Calculations on SnGe2SiS5 [Cm] with DFT-PBE yield a Sn-site bond length averaged over the 6 nearest neighbours of 2.868 Å.
With DFT-r2SCAN, we obtain for Sn6SeTe5 [P2/m] a Sn-site bond length averaged over the 6 nearest neighbours of 3.157 Å.
Calculations on Mg5Sn2O7 [C2/m] with DFT-PBEsol yield a Sn-site bond length averaged over the 6 nearest neighbours of 2.506 Å.
Calculations on Mg4HfSnO8 [C2/m] with DFT-r2SCAN yield a Sn-site bond length averaged over the 6 nearest neighbours of 2.080 Å.
Calculations on Sn4S3Se3Te2 [Pm] with PBE+D3(BJ) yield a Sn-site bond length averaged over the 6 nearest neighbours of 2.744 Å.
With DFT-PBE, we obtain for HfSn3O8 [C2/m] a Sn-site bond length averaged over the 6 nearest neighbours of 2.090 Å.
Calculations on HfSnCl8 [P2] with PBE+D3(BJ) yield a Sn-site bond length averaged over the 6 nearest neighbours of 2.496 Å.